| Crystal | Symmetry | System | Theory | Remark | Result |
|---|---|---|---|---|---|
| Sr2SbBr | P4/mmm | - | AM05 | - | heat of formation -1.55 eV atom⁻¹ |
| Sr3YO | Pm-3m | - | PBEsol | - | bulk elastic modulus 31 GPa |
| ScPt2In | Fm-3m | - | WC | doubtful: it includes the strain energy of another functional's geometry | heat of formation -0.93 eV atom⁻¹ |
| SrZnOTe | Cmc21 | - | r2SCAN | - | directionally averaged hole effective mass (harmonic mean) 0.388 m_e |
| CdHgZn4Te6 | P3m1 | - | r2SCAN-L | - | computed min. direct gap 0.634 eV |
| IrPt4 | I4/m | - | r2SCAN+SOC | - | density of states N(E) averaged over approximately E_F ± 0.2 eV 1.455 states/eV per atom |
| AgIn2AsSe2 | I-4m2 | - | r2SCAN+SOC | - | atomic volume 28.2 Å3/atom |
| Pb3SnSeTe3 | P4/mmm | +1% biaxial strain in the (001) plane | optB88-vdW | - | E_strained − E_unstrained 2.395 meV per atom; average in-plane stress (tensile positive) 1.078 GPa |
| BaSrS2O8 | R-3 | at 10 GPa | PBEsol | without LO-TO splitting | highest phonon wavenumber at q = 0 (without LO–TO splitting) 1165 cm⁻¹ |
| ZnGe | C2/m | - | PBEsol | - | crystal density 6.013 g/cm3; avg. NN distance r_NN 2.470 Å; lattice parameter a 8.023 Å; cell length b 3.814 Å; cell length c 5.362 Å; β angle of the conventional unit cell 111.7 deg |
| Mg2CdN2 | I4/mmm | - | PBEsol | - | atomic volume 12.8 Å3/atom |
| YSc3GaN5 | R3m | - | r2SCAN | doubtful | lattice thermal conductivity at 300 K, averaged over x, y and z 5.671 W/mK; 300 K lattice thermal conductivity (LTC) transverse to the c axis 6.917 W/mK; phonon thermal conductivity along the c-axis at 300 K 3.180 W/mK; average κ_L at 300 K (isotopically pure) 5.681 W/mK |
| NaTlFe2S4 | Cm | - | MS0 | not the ground state; doubtful | heat of formation -0.37 eV atom⁻¹ |
| Sr3Mn2O8 | R-3m | - | HSE06 | - | atomic volume 13.8 Å3/atom |
| Zr2PdBi3 | P-4m2 | - | r2SCAN+SOC | - | atomic volume 24.3 Å3/atom |
| CdZn3Se3Te | Cm | - | r2SCANh | - | computed band gap 1.40 eV |
| ScTaO4 | C2/c | - | HSE06 | - | lattice parameter a 6.754 Å; cell length b 10.63 Å; cell length c 4.918 Å; crystal density 7.297 g/cm3; avg. NN distance r_NN 1.936 Å; β angle of the conventional unit cell 131.6 deg |
| Rb2PdF2IBr | Pm | - | PBEsol | - | bulk elastic modulus 13 GPa |
| CoMo3 | Immm | +0.5% uniaxial strain along [001] | SevenNet-l3i5 (machine-learned potential) | - | atomic volume 14.7 Å3/atom |
| Pd3Cu5 | Cmmm | +1.6% uniaxial strain along [001] | PBEsol | - | density of states N(E) averaged over approximately E_F ± 0.2 eV 0.450 states/eV per atom; E_strained − E_unstrained 0.745 meV per atom; stress along the uniaxial loading direction (positive for tension) 1.335 GPa |
| Si2STeSe2 | Cm | - | PET-OMAD-S+D3(BJ) (machine-learned potential) | - | heat of formation -0.33 eV atom⁻¹ |
| MoTi5C4Si2 | P3m1 | - | r2SCAN | - | phonon-limited basal-plane resistivity at 300 K 24.46 uOhm cm; c-axis electron-phonon resistivity at 300 K 44.26 uOhm cm; e-ph coupling constant 0.373; electron MFP at 300 K 7.163 nm |
| CoCu2In2 | P3m1 | at 8 GPa | BLYP | - | atomic volume 16.4 Å3/atom |
| Ba2IrZnO6 | Fm-3m | at 3 GPa | HSE06 | not the ground state | computed band gap 1.53 eV |